{"compound": "ilmenite-type MnGeO₃", "method": "r2SCAN+U", "lowest q = 0 optical vibrational frequency among the two magnetically ordered states [cm⁻¹]": 160, "zone-center phonon frequency shift due to spin-phonon coupling [cm⁻¹]": 16}
{"compound": "ZnCrMoO₄", "space_group": "Imma", "method": "r2SCAN+U", "lowest q = 0 optical vibrational frequency among the two magnetically ordered states [cm⁻¹]": 134, "zone-center phonon frequency shift due to spin-phonon coupling [cm⁻¹]": 69}
{"compound": "grattarolaite (Fe₃O₃(PO₄))", "space_group": "R3m", "method": "r2SCAN+U", "lowest q = 0 optical vibrational frequency among the two magnetically ordered states [cm⁻¹]": 21, "zone-center phonon frequency shift due to spin-phonon coupling [cm⁻¹]": 26}